First-principles data

PBE0-D3(BJ)//ωB97X-D3(BJ) predicts that gas-phase negative ion formation via e⁻ + ReS3 → ReS2 + S⁻ (remark: not checked against measurements) has a thermochemical threshold energy at 0 K of 2.83 eV.
RPBE//rev-vdW-DF2 gives the formation of HiPr-amd* and NH2NH* from iPr-amd* and N2H4* on the Cu(111) facet (HiPr-amd: N,N'-diisopropylacetamidine, iPr-amd: N,N'-diisopropylacetamidinate) (remark: not checked against measurements) a reaction energy (each species adsorbed separately) of -0.13 eV.
ωB97M-V//ωB97X-D3(BJ) gives anion dissociation (TaClBr2⁻ → TaClBr + Br⁻, gas phase) (remark: not checked against measurements; a ground state's spin is unsure) a dissociation energy at 0 K of 2.43 eV.
transition-state theory on r2SCAN+rVV10 predicts that one triplet O2 molecule in organosilicate glass (SiCOH) in porous form (methyl:Si = 2:3, cell formula Si27C18O45H54) (at one cell's bottleneck, centred 3 Å from the nearest atom of the undisturbed glass, closest contact O to H 2.84 Å) (remark: not checked against measurements; the glass is a bond-switching model; the search can miss sites where the gas takes an electron or reacts; may be far too high, as there is hardly a barrier; a lower path may be missing; the top is approximate, as no saddle converged; uncertain by an order of magnitude or more; a real film may be far more permeable) has a log10 of the permeability in mol/(m s Pa) (that cell's, dilute gas, 25 °C) of -11.1, a log10 of the permeability in mol/(m s Pa) (that cell's, dilute gas, 200 °C) of -11.6 and a log10 of the permeability in mol/(m s Pa) (that cell's, dilute gas, 400 °C) of -11.8.